Computed values

Crystal  Space group  Case  Functional  Remark  Result
Sn2Mo2S5Se3  Cm  -  r²SCAN+D3(BJ)  -  calculated Eg 0.33 eV
KLaTa2O6  Fm-3m  strontium on the potassium site, substituted fraction x = 1/4  DFT-LDA  doubtful: it includes the strain energy of another functional's geometry  substitution energy E_sub -0.53 eV
Cs2OsCl4Br2  I4/mmm  -  mBEEF  -  DOS within ~0.4 eV of EF 0.390 states/eV per atom; spin polarisation near the Fermi level -97.92 %; largest on-site spin moment 1.493 μB
Lu2ZnO4  C2/m  neutral oxygen monovacancy (site 3 of 4), 28-site supercell, all Δμ = 0 relative to the elemental phases  hybrid DFT (HSE06)  -  E_f 4.55 eV
Mg5Al9  R-3m  zinc on the aluminum site (site 1 of 3), substituted fraction x = 1/36  hybrid DFT (HSE06)  -  DOS within ~0.4 eV of EF 0.363 states/eV per atom
AlB2-type ThSi2  -  (11-20) face, 12.3 Å thick film  r²SCAN+SOC  -  electron work function 3.66 eV
Ti3In  I4/mmm  (100) surface, 4.0 Å film  DFT-LDA  doubtful: it includes the strain energy of another functional's geometry  surface energy γ 1.89 J/m^2
ZrMnGe2  P4/nmm  (101) face, 10.4 Å thick film  DFT (r2SCAN)  doubtful: the cells may be in different spin or electronic states, so their differences needn't come from the stated change  surface energy γ 1.55 J/m^2
ordered In0.2Al0.8Sb  I-4m2  neutral aluminum-on-antimony antisite (site 3 of 3), 30-site supercell, all Δμ = 0 relative to the elemental phases  vdW-DF-C09  doubtful: it includes the strain energy of another functional's geometry  E_f 2.56 eV
Co6AgCu  C2/m  iridium on the cobalt site (next to 2 Ag, 8 Co and 2 Cu), substituted fraction x = 1/24  optB88-vdW  doubtful: it includes the strain energy of another functional's geometry  substitution energy E_sub 0.03 eV
HfAlC2  P4/mmm  (110) surface, 13.5 Å film  DFT (r2SCAN)  -  mean NN distance 2.197 angstrom; vertical distance between the film's topmost and bottommost nuclei 11.35 angstrom; shortest interatomic contact 2.074 angstrom
TaPd2  Immm  nickel on the palladium site, substituted fraction x = 1/18  optPBE-vdW  -  DOS within ~0.4 eV of EF 0.595 states/eV per atom
alpha-V2O5  Pmmn  (100) face, 3.5 Å thick film  DFT-LDA  -  ionisation energy 7.99 eV
ordered In0.5Ga0.5P  R-3m  -  MACE-MPA-0 (machine-learned potential)  -  average volume per atom 23.4 A^3/atom
Ruddlesden-Popper Ba2ZrO4  I4/mmm  (100) face, 4.2 Å thick film  DFT (r2SCAN)  -  surface energy γ 0.79 J/m^2
W2Mo5  I4/mmm  neutral molybdenum monovacancy (next to 8 W), 35-atom simulation cell, Mo-rich chemical potentials  DFT (r2SCAN)  -  E_f 3.67 eV
PbSnSe2  R-3m  bromine on the selenium site (next to 6 Pb), substituted fraction x = 1/16  SCAN+rVV10  doubtful: it includes the strain energy of another functional's geometry  substitution energy E_sub -0.05 eV
In2B2As3Sb  Cm  (010) face, 5.6 Å thick film  DFT (PBEsol)  -  surface energy γ 0.54 J/m^2
Ti4NbCN4  R-3m  neutral titanium monovacancy (next to 6 N), 40-site supercell, all Δμ = 0 relative to the elemental phases  DFT (PBEsol)  -  E_f 3.78 eV
ordered Cs0.6Rb0.4I  C2/m  (100) face, 7.6 Å thick film  HISS  -  calculated Eg^dir 3.916 eV
Fe2Ge  I4/mmm  (101) face, 11.3 Å thick film  DFT (PBEsol)  -  electron work function 4.02 eV
FeBi2SnO6  P21/c  (010) surface, 6.0 Å film  HSE12s  -  magnetic moment 0.40 μB/atom
Ca2GaAl2  C2/m  neutral gallium-on-aluminum antisite (9-fold site), 30-site supercell, all Δμ = 0 relative to the elemental phases  PBEsol+D3  doubtful: it includes the strain energy of another functional's geometry  E_f -0.55 eV
TiMo3Se2Te6  P3m1  neutral Te vacancy (site 3 of 6), 36-atom cell, from the pure elements  vdW-DF-C09  doubtful: it includes the strain energy of another functional's geometry  E_f 2.94 eV